Computed values

With TPSSh, we obtain for Ga4AlP4As (Imm2) a calculated smallest direct gap of 2.075 eV.